Task: estimate the r²SCAN result for a N atom occupying an O lattice site complexed with a Hf atom occupying an In lattice site in c-indium oxide (net charge 0, at the In lattice position having 6 O atoms 2.13 to 2.23 Å away).
Answer: Bader charge of In (one atom 5.1 Å from the defect's centre) 1.94 e

Task: estimate the r²SCAN result for interstitially incorporated In in amorphous W50Si20N30 (seeded in the largest open-volume sites and relaxed, site-averaged) (remark: a learned potential made the glass).
Answer: Bader charge of In (at the easiest hop's saddle) 0.57 e, Bader volume of In (at the easiest hop's saddle) 16.9 Å³, magnetic moment of In (at the easiest hop's saddle) 0 μB and distance from In to its nearest atom (at the easiest hop's saddle) 2.40 Å